According to r²SCAN+rVV10, the polar orthorhombic Pca21 phase of HfO2 codoped with nitrogen on 1.56% and hydrogen on 1.56% of the anion sites (stress-free Hf32O62NH supercell, uniform polarization switching with interchange of the polar and nonpolar layers) (remark: not checked against measurements) has a total energy change on polarization reversal with the dopant configuration frozen of 17.6 meV per formula unit and a Ps along c (ΔP/2) of 53.8 μC/cm2. According to binary-encounter-Bethe (BEB) theory on G0W0 levels//ωB97X-D3(BJ), gaseous PH(NEt2)2 (name: bis(diethylamino)phosphine) (remark: not checked against measurements) has an electron ionization (EI) cross-section peak energy of 72 eV. According to harmonic transition-state theory on optB88-vdW//rev-vdW-DF2, the reaction Ru(Me-amd)2(CO)2* → Ru(CH3NC(CH3)NCH2)(Me-amd)(CO)2* + H* on Ru(10-15) precovered with 5.9 Si per nm² (1.69 nm² cell, Me-amd: N,N'-dimethylacetamidinate) (remark: the same calculation in rev-vdW-DF2 missed its lab check on clean surfaces' barriers; may be too fast, as any rise to the separated fragments isn't counted) has a log10 of the reactive uptake coefficient per gas-surface collision at T = 300 °C of 0.0. At the DD-r²SCAN + one-dimensional multiphonon theory with HSE06 coupling level, Si on Ga's site next to interstitial F in InGaZnO4 [P2/m] (with its cations ordered, net spin 2 μB at charge +2 and 1 μB at charge +1) (remark: the same atoms are lower as another defect; the pair isn't bound at some charges; from an extrapolated curve; other routes probably dominate; such values missed their lab check badly, and real capture can be far faster) shows a direct nonradiative multiphonon electron capture cross section at T = 300 K, initial charge state +2 of 4.4e-22 cm². At the r²SCAN+rVV10 level, a C atom (in a molecule with no bond to the surface; bonded to 3 H and C; one of 2 alike) of intact adsorbed Et2S on α-cristobalite SiO2(101) surface with 4.9 single silanol groups per nm² (surface coverage 0.61 nm⁻²) shows a C–H bond length of 1.09 Å, a C–C bond length of 1.52 Å and a vertical offset Δz from the highest non-H atom of the pre-adsorption surface of 2.0 Å. According to PBE0-D3(BJ)/SMD//B3LYP-D4 with 12 explicit outer waters, the reaction [Ge(OH)5]⁻(aq) + C3H6O3(aq) ⇌ [Ge(C3H4O3)(OH)3]⁻(aq) + 2 H2O (ligand, in any protonation state: L-lactate) (remark: not checked against measurements, and ωB97M-V/SMD's mean absolute error on binding constants is 2.5 log units) has a log K value for the reaction at 25 °C of 10.4. According to PBEsol on HSE06 geometries, the complex formed by a vacancy on the hafnium sublattice and substitutional tungsten on the hafnium site in monoclinic HfO2 [P21/c, no. 14] (charge -1, spin 1/2, about C1 symmetry, nucleus: O with 2 Hf at 2.11 to 2.22 Å, with the most spin) (remark: this charge is never the stable one) has a ¹⁷O hyperfine coupling (Axx + Ayy + Azz)/3 of -24.1 MHz, an electron–nuclear dipolar coupling constant T for ¹⁷O (A∥ = A_iso + 2T) of -106 MHz, a ¹⁷O quadrupolar coupling constant CQ of -12.0 MHz and an integrated spin magnetization in the atom's Voronoi volume of 0.735 electrons. According to DFT-HSE06, a platinum interstitial defect in BN [F-43m, no. 216] (remark: the guest may have taken a host atom's site) has a nearest-neighbour distance dNN of Pt (neighbour: B), charge +1 of 1.88 Å, a nearest-neighbour distance dNN of Pt (neighbour: B), charge 0 of 1.86 Å and a nearest-neighbour distance dNN of Pt (neighbour: N), charge -1 of 1.90 Å. At the DFT-r2SCAN level, a Si dangling bond (backed by three Si, a centre of the Pb family) with added OH near the interface of SiO2 on Si0.75Ge0.25(110) with the in-plane lattice parameter of the Si0.75Ge0.25 fixed to that of Si (d_int = 1.0 Å (in Si0.75Ge0.25, from interface #1)) (remark: one site in one model; the site was built around H, so may be tight; a lower structure may be missing; its depth differs with its charge; not checked against measurements) shows a passivation reaction energy (negative if exothermic) exchanging atoms with O2 molecules and H2 molecules at a Fermi level at mid-gap of Si0.75Ge0.25 of -4.21 eV and a passivation energy using H2O, liberating 1/2 H2, negative when exothermic, with EF at gap centre of Si0.75Ge0.25 of -1.73 eV. At the r²SCAN-D4/SMD//B3LYP-D4 with no outer waters level, the aqueous conversion of [YBr(H2O)7]²⁺ (square antiprismatic, singlet) to [YBr(H2O)6]²⁺ (capped octahedral, singlet) (liquid water as the balancing species) (remark: not checked against measurements) shows a ΔG°(25 °C) of 13.5 kJ mol⁻¹. At the rev-vdW-DF2//r²SCAN+rVV10 level, the ligand transfer F* + Ga(CH3)3 → CH3* + GaF(CH3)2, which hands CH3 to a top Li atom (originally bonded to 5 F) on LiF(100) (1.18 nm² cell) (remark: r2SCAN+rVV10 missed its lab check on barriers; a higher saddle may lie on the way; no saddle was found; the ligand ends on another atom) shows a largest cumulative energy rise from any state to a later one on the reaction and desorption pathway of 2.77 eV. According to r²SCAN ΔSCF, the complex formed by substitutional strontium on the hafnium site and substitutional scandium on the hafnium site in HfZrO4 [Pc, no. 7] (polar orthorhombic phase, Hf and Zr in alternate (001) planes, charge -1, atom: O with 1 O at 1.49 Å, 1 Sc at 2.12 Å, 1 Zr at 2.16 Å and 1 Sr at 2.53 Å, 2.1 Å from the defect) (remark: such values missed their lab check; less sure, as charge may have moved towards the hole) has an O 1s XPS chemical shift vs. the equivalent site in the defect-free crystal of 2.80 eV, an O 1s BE shift referenced to the mean over O sites in the pristine host of 2.58 eV and a ΔEB(O 1s) due to final-state effects (vs. the same site in the pristine host) of 0.00 eV. According to ωB97M-V/SMD//B3LYP-D4, the aqueous cleavage of the Si-Si bond of SiH3-SiH3 (a cluster model of silicon) by F⁻ (6 further explicit waters, etchant at 1 mol/L, associative path) (remark: this method missed its lab check) has a ΔE_elec of the product complex vs. separated reactants of -93.0 kJ mol⁻¹. At the DFT-r2SCAN level, Zn on Cu's site in Cu2O [Pn-3m] (net spin 0 μB at charge +1 and 1 μB at charge 0) (remark: such energies were too low in their lab check) shows a vertical emission energy for recombination of a conduction band electron with the defect in charge state +1 of 0.20 eV, a vertical photoionization energy for electron emission from charge state 0 of 0.48 eV, an Eem^vert (h⁺ capture, initial q = 0) of 0.31 eV and a vertical valence-band-to-defect transition energy, initial charge +1 of 0.59 eV. According to harmonic transition-state theory on r²SCAN+rVV10//rev-vdW-DF2, AlH(CH3)* dissociation into AlH* and CH3* on the Al/Ru-terminated RuAl(110) surface (remark: the same calculation in rev-vdW-DF2 missed its lab check on barriers; the slab's lower magnetic state isn't used) has a log10 of the forward rate constant in s⁻¹ at 200 °C of -4.2, a log10 of the forward rate constant in s⁻¹ at 300 °C of -1.5, a log10 of the forward rate constant in s⁻¹ at 400 °C of 0.5 and a log10(k_rev/s⁻¹) at 300 °C, per site at unit coverages of 5.1. According to DFT-HSE06, the complex formed by a hydrogen interstitial defect and substitutional gallium on the magnesium site in B1 MgO (charge +1, spin 1/2, about C4v symmetry, nucleus: O with 5 Mg at 2.11 to 2.20 Å and 1 Ga at 2.12 Å, 2.56 Å from the atom with the most spin, mean of 4 alike) (remark: this charge is never the stable one) has an atomic p spin population ρp (PAW sphere) of 0.059 electrons. According to HSE06 band edges on the r²SCAN+rVV10 line-up, a slab of hexagonal wurtzite Zn0.67Mg0.33O(0001) in contact on both sides with the (0001) surface of short-circuited rhenium electrodes (monodomain ordered-alloy slab of 8 cation planes, minority cations forming zigzag chains, hcp Re strained to be commensurate with the slab) (remark: this method missed its lab check; an interface reacted; a band edge is near the Fermi level in r2SCAN+rVV10, so carriers may spill into the film) has a φBn at the interface where P points from the electrode into the film of -0.01 eV, an EC − EF at the interface that the polarisation points towards of 0.88 eV, a Schottky barrier for holes ΦBp (P away from the contact) of 3.45 eV and a hole SBH at the interface on the head side of the polarization vector of 2.56 eV. According to DFT-HSE06, In on Zn's site in zinc-blende ZnSe [F-43m] (in its lowest form at each charge) (remark: not checked against measurements) has a ΔV_rel (q = +1, EF = EV) of 14.1 Å³, a relaxation volume in charge state +1 with the Fermi level at the conduction band minimum of 25.6 Å³, a change in formation energy per unit tensile biaxial strain in the (001) plane for charge state +1 with the Fermi level at the valence band maximum of -46 meV/% and a linear coefficient of E_f(ε) for uniaxial stress in the [110] direction, ε > 0 in tension, charge state +1, εF at the VBM of -23 meV/%. According to PBEsol ΔSCF on r²SCAN+rVV10 geometries, an S atom (bonded to H and C, and to Ga of the surface) of intact adsorbed EtSH on bare In0.5Ga0.5As(110) (coverage 0.69 per nm²) (remark: not checked against measurements; the alloy is an ordered stand-in) has a S 2p3/2 core-level shift (CLS) referenced to S bonded to H and C in gas-phase C2H5SH of -0.81 eV. At the optB88-vdW on rev-vdW-DF2 geometries level, an ordered monolayer of the thiol C11H22S (R-SH → RS* + ½ H2, R = undec-10-enyl) on clean Ir(111) single-crystal surface (remark: this kind of calculation missed its lab check) shows a grafting density σ with minimum energy per molecule (σ = 3.93, 4.49 or 5.24) of 3.93 molecules/nm². At the r²SCAN+rVV10 level, the reaction PdH2* → Pd vacancy + PdH2(g) at a top Pd atom (originally bonded to 4 Cl) on alpha-PdCl2(110) (in-plane supercell area: 1.55 nm2) (remark: not checked against measurements; a state may be metastable) shows an E_des of the etch product of 3.82 eV. At the optB86b-vdW on r²SCAN geometries level, titanium diffusing by the vacancy mechanism in HfC [Fm-3m, no. 225] (Hf-site species + V_Hf pair, chemical-potential range cut off by elemental precipitation or spontaneous vacancies, stability against other compounds not imposed) (remark: the same calculation in r2SCAN missed its lab check; a lower path may be missing; diffusion in real samples may be far faster) shows an Ea for diffusion, equilibrium cv, Hf-rich of 13.40 eV and an Ea for diffusion, equilibrium cv, C-rich of 11.99 eV. According to DD-PBE0 on HSE06 geometries, substitutional osmium on the gallium site in monoclinic Ga2O3 (charge +2, spin 3/2, on the Ga site with 6 O at a mean 2.00 Å, about Cs symmetry, nucleus: Ga with 6 O at 1.90 to 2.19 Å, 3.14 Å from the atom with the most spin, mean of 2 alike) has an integrated spin magnetization in the atom's Voronoi volume of 0.010 electrons. According to r²SCAN ΔSCF on HSE06 geometries, an N atom (bonded to 1 H at 1.00 Å and 3 Ga at 1.96 Å; bonded to the added H; 3.9 Å into the GaN from the interface at the Ga face (0001) of GaN) at interstitial H (charge +1; 5.0 Å into the GaN from the interface at the Ga face (0001) of GaN) in a stack of fully strained Al0.25Ga0.75N epilayer on GaN(0001) (remark: atoms' shifts narrowly missed their lab check; one small model of the interface; the alloy is an ordered stand-in) has a ΔEB(N 1s) with respect to the mean EB inside the GaN without the defect of 1.28 eV.